First-principles data

| formula | symmetry | case | theory | remark | result |
|---|---|---|---|---|---|
| In2GaP2As | Cm | neutral P vacancy (site 1 of 4), 36-atom cell, from the pure elements | PBEsol | doubtful: it relaxed to a cell whose proportions differ from the given one's by over 8% | defect formation energy 2.7 eV |
| Ga2Te5 | I4/m | Mg substituting for Te (4-fold site), 1 in 40 | SevenNet-0 (machine-learned potential) | - | substitution energy -1.1 eV |
| CrTi$_3$N$_4$ | R-3m, #166 | Ti$_\text{Cr}^{×}$, relative to the pure elements, supercell of 32 atoms | PBEsol | - | defect formation energy -2.6 eV |
| CoCaF$_5$ | C2/c, #15 | - | SOGGA | not the ground state | largest spin moment on one atom 3.113 μB |
| Ti2In3 | P4/m | (110) surface, 9.5 Å film | HSEsol | - | calculated band gap 0.0 eV |
| Rb$_2$AsOF$_5$ | I4mm, #107 | - | PBEsol | without LO-TO splitting | top optical phonon 846 cm-1 |
| HfCu4Zn4 | I4/mmm | (100) surface, 12.6 Å film | HSE06 | doubtful: it includes the strain energy of another functional's geometry | surface energy 1.4 J/m2 |
| Ba2LaNbO6 | I4/m | neutral O vacancy (6-fold site), 40-atom cell, from the pure elements | SevenNet-l3i5 (machine-learned potential) | - | defect formation energy 5.2 eV |
| Au2Cu2Sn3Bi | P3m1 | (11-20) surface, 8.6 Å film | LDA | doubtful: it includes the strain energy of another functional's geometry | surface energy 1.0 J/m2 |
| Zn$_6$CuRuCaSr | Cm, #8 | - | r2SCAN+SOC | doubtful: it includes the strain energy of another functional's geometry | energy of mixing from Sr2RuCuZn6 and Ca2RuCuZn6 in the C2/m structure 1.789 meV/atom |
| tetragonal BTO | P4mm, #99 | Mg$_\text{Ti}$, doped with 12.5% magnesium | AK13 | - | net spin moment of the cell 2.001 μB; largest spin moment on one atom 0.230 μB |
| Sn$_6$Mn$_6$Mg | P6/mmm, #191 | - | PBEsol+DMFT | - | largest lasting moment of a d shell in the paramagnet 2.465 μB; largest instantaneous moment of a d shell 2.917 μB |